{"compound": "K2Ba2BiSb", "space_group": "#115", "system": "biaxially strained by -0.75% in the (100) plane", "method": "DFT (PBEsol)", "remark": "doubtful", "static k value": 10.0}
{"compound": "SrCaNCl", "space_group": "#160", "method": "DFT (PBEsol)", "static k value": 14.4}
{"compound": "Na2TlTaSe4", "space_group": "#121", "method": "DFT (PBEsol)", "static k value": 18.4}
{"compound": "Sc2AlF9", "space_group": "#164", "system": "biaxially strained by -2.4% in the (0001) plane", "method": "r2SCAN+D3(BJ)-ATM", "static k value": 6.5}
{"compound": "ScIn2AlN4", "space_group": "#10", "method": "DFT (PBEsol)", "static k value": 42.3}
{"compound": "Rb2CdF2Cl2", "space_group": "I4/mmm", "system": "at 1.5 GPa", "method": "DFT (PBEsol)", "static k value": 6.5}
{"compound": "Li2BaTe2", "space_group": "I4/mmm", "method": "DFT (PBEsol)", "remark": "doubtful", "static k value": 17.2}
{"compound": "Rb2Li2ThO4", "space_group": "#12", "method": "DFT (r2SCAN)", "static k value": 12.5}
{"compound": "Sr3TaN3", "space_group": "#63", "method": "DFT (PBEsol)", "remark": "doubtful", "static k value": 19.2}
{"compound": "SrCaBi2O6", "space_group": "#146", "method": "N12", "static k value": 19.6}
{"compound": "magnesium selenide", "space_group": "#160", "method": "DFT (PBEsol)", "static k value": 7.3}
{"compound": "Cd2Zn2Se3Te", "space_group": "#5", "method": "DFT (r2SCAN)", "remark": "doubtful", "static k value": 10.3}